First-principles data

orthorhombic Au3 Pd13 [Amm2], Li_{Pd} center (site 1 of 7), on 1 of 26 sublattice sites
functional: HSE06 hybrid DFT
DOS within ~0.4 eV of EF: 0.923 states/eV per atom

Zn8S3Se5 [R3m], neutral S vacancy (site 1 of 3), 48-atom cell, from the pure elements
functional: MACE-MPA-0 (machine-learned potential)
defect formation enthalpy ΔHf: 3.57 eV

orthorhombic Pt1 Y3 [Pnma], (001) facet, t_film = 16.1 Å
functional: vdW-DF2
E_vac − EF: 3.70 eV

tetragonal ordered Rb0.5K0.5HI2 [I422]
functional: PBEsol0
compression modulus: 10 GPa